DFT results

crystal	space group	case	functional	result
Li2Mg10N3F13	I4/mmm, no. 139	-	r2SCAN+rVV10	average volume per atom 10.4 Å³/atom
KHC2O	P-1, no. 2	-	r2SCAN+rVV10	net magnetic moment μ 0.00 μB per atom
Nb2Re	I4/mmm, no. 139	(110)-oriented surface	r2SCAN	surface energy σ 2.85 J/m2
LuTa3Re3Os	R-3m, no. 166	(11-20)-oriented surface	r2SCAN	surface energy σ 2.93 J/m2
Mo2Au2CO2	R-3m, no. 166	-	PBEsol	net magnetic moment μ 0.00 μB per atom
Be2HfZrTe2	Amm2, no. 38	-	r2SCAN+rVV10	ΔE_f -0.71 eV/atom
Sc3Sb5O12	I-43m	-	r2SCAN	net magnetic moment μ 0.00 μB per atom
La4Pt6O19	I23, no. 197	(301)-oriented surface	r2SCAN	surface energy σ 1.62 J/m2
Tl3In5S8	Cc, no. 9	-	DD-RSH-CAM with spin-orbit coupling	theoretical band gap 2.32 eV
Ca23HgSb8(BO3)8	P1, no. 1	-	r2SCANh	theoretical band gap with SOC 0.88 eV; mass per unit volume 3.60 g cm⁻³; decomposition energy (negative if stable) 53 meV per atom
LaNi2As2	P4/nmm, no. 129	(112)-oriented surface, no spin	r2SCAN	surface energy σ 0.99 J/m2
ordered Sn0.5Ge0.5Se	Pmc21, no. 26	-	r2SCAN+rVV10	average volume per atom 25.3 Å³/atom
BaTh5N6	C2/m, no. 12	-	r2SCAN	bulk modulus K 153 GPa
NbO(AsO4)	P21/c, no. 14	-	r2SCAN	net magnetic moment μ 0.00 μB per atom
Sc2ZrC2	R-3m	-	r2SCAN+rVV10	average volume per atom 16.2 Å³/atom
Cs2HfCl6	Fm-3m	-	r2SCAN+rVV10	net magnetic moment μ 0.00 μB per atom